First-principles data

formula  symmetry  system  theory  result
InGaAsSb  Pm  +1.5% shear strain between [100] and [010]  PBE  mean distance to the nearest neighbour 2.617 Å; shortest distance from In to its first shell of neighbours 2.658 Å; longest distance from In to its first shell of neighbours 2.827 Å
Mg3Cd3SeTe5  P3m1  +1.5% shear strain between [11-20] and [1-100]  PBE  mean distance to the nearest neighbour 2.789 Å; shortest distance from Cd to its first shell of neighbours 2.691 Å; longest distance from Cd to its first shell of neighbours 2.869 Å
tungsten molybdenum oxide (WMoO6)  P4mm  +1.6% uniaxial strain along [100], other dimensions held  PBE  mean distance to the nearest neighbour 1.822 Å; shortest distance from O to its first shell of neighbours 1.710 Å; longest distance from O to its first shell of neighbours 1.919 Å
La2Y3LuO9  Cm  -3% biaxial strain in the (100) plane, other dimensions held  PBE  mean distance to the nearest neighbour 2.244 Å; shortest distance from La to its first shell of neighbours 2.277 Å; longest distance from La to its first shell of neighbours 2.789 Å
cobalt nickel silicide (CoNiSi2)  P21  -3.6% uniaxial strain along [100], other dimensions held  PBEsol  mean distance to the nearest neighbour 2.282 Å; shortest distance from Ni to its first shell of neighbours 2.284 Å; longest distance from Ni to its first shell of neighbours 2.721 Å
indium aluminum nitride (InAl3N4)  P3m1  +2% biaxial strain in the (0001) plane, other dimensions held  PBEsol  mean distance to the nearest neighbour 1.931 Å; shortest distance from Al to its first shell of neighbours 1.890 Å; longest distance from Al to its first shell of neighbours 1.970 Å
GeSi2C3  P63mc  -2.4% biaxial strain in the (11-20) plane, other dimensions held  PBE  mean distance to the nearest neighbour 1.870 Å; shortest distance from Si to its first shell of neighbours 1.848 Å; longest distance from Si to its first shell of neighbours 1.896 Å
tetragonal PTO  P4mm  +2% biaxial strain in the (001) plane, other dimensions held  PBEsol  mean distance to the nearest neighbour 2.006 Å; shortest distance from O to its first shell of neighbours 1.759 Å; longest distance from O to its first shell of neighbours 2.005 Å
TiTaS2Te2  -  two-dimensional (2D) nanosheet, on the lattice of HfTaS2Te2  PBEsol  mean distance to the nearest neighbour 2.557 Å; height between the outermost atoms 3.708 Å; mean distance from the Ti site to its 6 nearest neighbours 2.658 Å
PrBiTe2Cl2  P4mm  +1% uniaxial strain along [110], other dimensions held  PBE+D3(BJ)  mean distance to the nearest neighbour 2.921 Å; shortest distance from Bi to its first shell of neighbours 2.940 Å; longest distance from Bi to its first shell of neighbours 3.321 Å
Mo2BC  I-4m2  +2% biaxial strain in the (001) plane, other dimensions held  PBEsol  mean distance to the nearest neighbour 2.100 Å; shortest distance from Mo to its first shell of neighbours 2.301 Å; longest distance from Mo to its first shell of neighbours 2.454 Å
BaAs2  P6/mmm  on the lattice of BaSi2  PBEsol  mean distance to the nearest neighbour 2.729 Å; mean distance from the As site to its 3 nearest neighbours 2.370 Å
niobium nickel aluminum silicide (Nb8Ni2AlSi)  P422  on the lattice of Nb8Ni2SnSi  PBEsol  mean distance to the nearest neighbour 2.578 Å; mean distance from the Al site to its 10 nearest neighbours 2.703 Å
AlGaO3  R3c  +3.6% biaxial strain in the (0001) plane, other dimensions held  LDA  mean distance to the nearest neighbour 1.924 Å; shortest distance from Ga to its first shell of neighbours 1.951 Å; longest distance from Ga to its first shell of neighbours 2.115 Å
rock-salt silver(I) chloride  -  +1.5% uniaxial strain along [110], other dimensions held  PBEsol  mean distance to the nearest neighbour 2.723 Å; shortest distance from Cl to its first shell of neighbours 2.723 Å; longest distance from Cl to its first shell of neighbours 2.743 Å
barium calcium zirconium oxide (BaCaZr2O6)  Amm2  on the lattice of BaSrZr2O6  PBE  mean distance to the nearest neighbour 2.166 Å; mean distance from the Ca site to its 12 nearest neighbours 2.939 Å
niobium nickel silicide (NbNiSi2)  I-4m2  on the lattice of NbNiAl2  PBE  mean distance to the nearest neighbour 2.690 Å; mean distance from the Si site to its 12 nearest neighbours 2.761 Å
intermetallic AgAu2In3  P3m1  on the lattice of CuAu2In3  PBEsol  mean distance to the nearest neighbour 2.762 Å; mean distance from the Ag site to its 6 nearest neighbours 2.763 Å
WTeMoO9  P3m1  +4.5% shear strain between [0001] and [1-100]  PBEsol  mean distance to the nearest neighbour 1.844 Å; shortest distance from W to its first shell of neighbours 1.840 Å; longest distance from W to its first shell of neighbours 1.968 Å
barium platinum gold arsenide (Ba2PtAuAs2)  P-6m2  +1.5% biaxial strain in the (11-20) plane, other dimensions held  PBE  mean distance to the nearest neighbour 2.880 Å; shortest distance from Pt to its first shell of neighbours 2.588 Å; longest distance from Pt to its first shell of neighbours 2.606 Å
silver tetrafluoroaurate  I4/mcm  +2% biaxial strain in the (001) plane, other dimensions held  r2SCAN  mean distance to the nearest neighbour 2.057 Å; shortest distance from Ag to its first shell of neighbours 2.528 Å; longest distance from Ag to its first shell of neighbours 2.528 Å
VOTe  Cmmm  on the lattice of VOSe  PBEsol  mean distance to the nearest neighbour 2.106 Å; mean distance from the Te site to its 3 nearest neighbours 2.470 Å
V6Cu2CO  P4/mmm  +3% biaxial strain in the (001) plane, other dimensions held  PBE  mean distance to the nearest neighbour 2.154 Å; shortest distance from O to its first shell of neighbours 1.958 Å; longest distance from O to its first shell of neighbours 2.022 Å
thallium aluminum selenide (TlAlSe2)  I4/mcm  +2.25% biaxial strain in the (100) plane, other dimensions held  PBEsol  mean distance to the nearest neighbour 2.637 Å; shortest distance from Se to its first shell of neighbours 2.437 Å; longest distance from Se to its first shell of neighbours 2.437 Å